crystal & space group & system & functional & remark & result & measured \\
\hline
MoSTe & P$\bar{3}$m1 & neutral S-site vacancy, -0.8% biaxial strain in the (0001) plane of the ordered structure, 24-atom supercell & DFT-LDA & - & computed highest occupied to lowest unoccupied eigenvalue gap 0.000 eV & - \\
MgCu2-type SrPt$_{2}$ & - & neutral H at an interstitial site, periodic cell with 24 atoms & r²SCAN & - & max. displacement of host atoms 0.134 Å & - \\
W$_{3}$Si$_{2}$Ge$_{4}$ & Fmm2 & - & GGA-PBE & - & crystal density 11.16 g/cm³; average distance from each atom to its closest neighbor 2.660 Å; unit-cell edge length a 4.676 Å; lattice constant b 14.03 Å; lattice constant c 8.145 Å; Si–neighbour distance averaged over the 10 closest atoms 2.702 Å & - \\
CuZnS2 & P3m1 & under +2% of biaxial strain in the (0001) plane & GGA-PBE & - & electronic density of states near the Fermi level (within about 0.4 eV) 0.520 states/eV per atom & - \\
HfTa3Se3O5 & Pmm2 & - & GGA-PBEsol & - & electronic density of states near the Fermi level (within about 0.4 eV) 0.380 states/eV per atom & - \\
MnFe$_{2}$Ni$_{2}$ intermetallic & I4mm & - & MEAM (force field) & - & bulk modulus B 168 GPa & - \\
Ga$_{2}$AlP$_{2}$Sb & P3m1 & neutral Sb interstitial, periodic cell with 24 atoms & GGA-PBEsol & - & computed highest occupied to lowest unoccupied eigenvalue gap 0.000 eV & - \\
B4 MgO & - & (10$\bar{1}$0) surface, thickness t = 8.6 Å & GGA-PBE & - & valence band maximum below the vacuum level 5.2 eV & MgO (Fm-3m): ionisation energy = 9.1 eV (UPS) \\
Hf$_{2}$CN & P$\bar{3}$m1 & - & DFT-LDA & - & electronic density of states near the Fermi level (within about 0.2 eV) 0.288 states/eV per atom; avg. Fermi velocity v$_{F}$ 5.513 10⁵ m/s & - \\
ordered SnS$_{1.25}$Se$_{0.75}$ & P3m1 & substitutional Br on the Se site (site 3 of 3), 16.7% Br-doped & vdW-DF-C09 & doubtful & net magnetic moment of the simulation cell (spin only) 0.204 Bohr magnetons; maximum site-projected spin moment 0.078 Bohr magnetons & - \\
ordered PbS$_{0.5}$Se$_{0.25}$Te$_{0.25}$ & P2/m & substitutional Al on the Pb site (next to 3 S, 1 Se and 2 Te), substitution level 1/16 & GGA-PBE & - & unit-cell edge length a 7.580 Å; lattice constant b 4.389 Å; lattice constant c 7.638 Å; doped-site bond distance d$_{avg}$, averaged over the 6 nearest neighbours 2.842 Å; ΔV/V (per-atom volumes) -0.091 % & - \\
WSTe & P3m1 & neutral Te-site vacancy (site 3 of 4), 36-atom cell, μ$_{i}$ = μ$_{i}$(pure element) & GGA-PBE & doubtful: it includes the strain energy of another functional's geometry & formation energy 1.3 eV & - \\
sodium cobalt oxide (NaCoO$_{2}$) & Pmmn & (010) surface, thickness t = 8.6 Å & GGA-PBEsol & - & WF 3.4 eV & - \\
ordered In$_{0.75}$Ga$_{0.25}$Te$_{0.375}$Se$_{0.625}$ & Pm & - & r²SCAN+D3(BJ) & - & hole effective mass m$_{h}$* harmonically averaged over directions 0.216 m_e & - \\
La2Ni2In & P4/mbm & (100) surface, 11.3 Å film & r²SCAN & - & electronic density of states near the Fermi level (within about 0.2 eV) 0.766 states/eV per atom & - \\
Ga$_{6}$TeS$_{2}$Se$_{3}$ & - & ultrathin sheet & PET-MAD-S 1.6 (machine-learned potential) & doubtful: the cell and its end members may not have kept one structure & enthalpy of mixing from the two-dimensional end members Ga$_{2}$TeSe and Ga$_{2}$SSe of the same structure type -8.016 meV/atom & - \\